Simulation summary

Calculations on Ba2AlAgO4 (P4/mmm) with DFT (r2SCAN) (remark: doubtful) yield a m_e* of 1.40 m_0.
With PBEsol+DMFT, we obtain for SrTiB4 (P6/mmm) a largest persistent d-electron local moment in the paramagnet of 0.031 Bohr magnetons, a maximum equal-time d-shell moment of 1.515 Bohr magnetons and a quasiparticle mass enhancement of 1.037.
With SevenNet-l3i5 (machine-learned potential), we obtain for Sr3PbCu2O6 (P-1) (P-1 order with 44% unlike pairs) a volume per atom of 15.0 Å³ per atom.
Calculations on TiPt3S3Se5 (P3m1) with HSE06+D3(BJ) yield a calculated band-gap energy of 0.00 eV.
With PBEsol+DMFT, we obtain for FeCo2Ru5 (Cmmm) (remark: not the ground state) a largest persistent d-electron local moment in the paramagnet of 1.211 Bohr magnetons, a maximum equal-time d-shell moment of 2.164 Bohr magnetons and a quasiparticle mass enhancement of 1.664.
Calculations on BNH5I (Cmc21) with r2SCAN+D3(BJ) yield a median optical transition energy of 8.372 eV.
With DFT (r2SCAN), we obtain for CoFe6Ni7 (P4/mmm) a density of electronic states g(E) within roughly 0.4 eV on either side of the Fermi level of 0.610 states/eV per atom, a spin polarisation of the electronic states near the Fermi level of -57.93 % and a highest spin magnetic moment among all atomic sites of 2.870 Bohr magnetons.
Calculations on TaW2CN2 (P3m1) with DFT-LDA yield a density of electronic states g(E) within roughly 0.2 eV on either side of the Fermi level of 0.333 states/eV per atom.
Calculations on zircon-type LuCrO4 (spins alternating (001) planes) with DFT (PBEsol) yield a net spin moment of 0.00 Bohr magnetons per atom.
With DFT-LDA, we obtain for MoCo2Ni (I-4m2) a density of electronic states g(E) within roughly 0.2 eV on either side of the Fermi level of 1.312 states/eV per atom, an average band velocity magnitude at E_F of 1.847 10⁵ m/s, a spin polarisation of the electronic states near the Fermi level of -37.01 % and a highest spin magnetic moment among all atomic sites of 0.611 Bohr magnetons.
With DFT (r2SCAN), we obtain for CuGePS (R3m) (+1.5% shear strain between [0001] and [1-100]) an average nearest-neighbor distance of 2.215 Å, a minimum distance from S to its nearest neighbors of 2.210 Å and a longest center-to-vertex distance in the S coordination polyhedron of 2.289 Å.
Calculations on La4RhAg3 (Pmm2) with hybrid DFT (HSE06) yield a formation energy per atom of -0.43 eV/atom.
Calculations on Cu4Zr2Te5S (Cm) (+4.5% biaxial strain in the (001) plane) with hybrid DFT (HSE06) yield a calculated smallest valence-to-conduction band gap at the same k-point of 1.139 eV, an energy relative to the unstrained structure of 25.84 meV per atom and a ⟨σ_∥⟩ (tension positive) of 3.536 GPa.
Calculations on SnZrSe2Te2 (Cm) with r2SCAN+D3(BJ) yield a density of electronic states g(E) within roughly 0.2 eV on either side of the Fermi level of 0.237 states/eV per atom.
With DFT (r2SCAN), we obtain for Cu3SbS4 (P-43m) (-3% biaxial strain in the (110) plane) (remark: doubtful: the cells may differ in a second way, such as a distortion that only some of them made, so their differences needn't come from the stated change) a minimum distance from S to its nearest neighbors of 2.383 Å.
With DFT (r2SCAN), we obtain for MgV2S4 (Imm2) (at 4 GPa) a Debye temperature (elastic) of 424.0 K.
With N12, we obtain for MnGe4Te5 (I4) (remark: not the ground state) a highest spin magnetic moment among all atomic sites of 3.992 Bohr magnetons.
With PET-OMat-S (machine-learned potential), we obtain for LaRuGa3 (I4mm) a lowest zone-centre optic mode frequency (negative when imaginary) of 45.00 cm⁻¹.
Calculations on tetragonal tungsten bronze K2LaNb5O15 (P4/mbm) (-1.2% biaxial strain in the (001) plane) with DFT (r2SCAN) yield a harmonic average of the effective mass of holes over crystal directions of 2.229 m_0, an energy relative to the unstrained structure of 4.413 meV per atom and a ⟨σ_∥⟩ (tension positive) of -4.441 GPa.
Calculations on La2Y3LuO9 (P3m1) (-3.6% uniaxial strain along [0001]) with SevenNet-0 (machine-learned potential) yield an energy relative to the unstrained structure of 6.117 meV per atom and a uniaxial normal stress (compression negative) of -3.589 GPa.
Calculations on Sr2ZrSnO6 (P4/mmm) with hybrid DFT (HSE06) yield a calculated smallest valence-to-conduction band gap at the same k-point of 4.816 eV and a median optical transition energy of 10.78 eV.
Experimentally, unstrained HgSe (F-43m) has a refractive index of 3.46 (at 589 nm). Calculations on cinnabar-type mercury(II) selenide (+2.4% shear strain between [11-20] and [1-100]) with TASK yield a threshold energy for strong absorption (10 per micrometer) of 2.664 eV, a 589 nm reflectivity of 28.94 %, a 589 nm refractive index of 3.325, an optical constant k at λ = 589 nm of 0.097, a 193 nm refractive index of 1.069 and an optical constant k at λ = 193 nm of 1.384.
With DFT (PBEsol), we obtain for SrCoAl2 (Cmcm) a formation energy per atom of -0.28 eV/atom.
With AM05, we obtain for Mg2Hg3ZnS6 (P3m1) a m_e* of 0.11 m_0.